Simulation summary

Within r2SCAN-L, rhombohedral Ir₄Ni (R3̄m, No. 166) is found to have a density of electronic states g(E) within roughly 0.2 eV on either side of the Fermi level of 1.177 states/eV per atom. Pb7S5SeTe (R3m) was studied in HSE06, where its mean atomic volume equals 28.0 Å^3/atom. Within PBEsol, Pt9Al2In (P-3m1) is found to have a c33 of 396.8 GPa, a c44 of 81.10 GPa, a Voigt-Reuss-Hill Poisson ratio ν_VRH of 0.334, a longitudinal wave speed c_L in a polycrystal of 4.545 km/s, a polycrystalline transverse sound velocity of 2.268 km/s and a Debye temperature derived from elastic moduli of 307.0 K. Within rVV10, monoclinic ordered AsSeI₀.₂₅Br₀.₇₅ (Cm, No. 8) is found to have an enthalpy of formation of -0.40 eV per atom.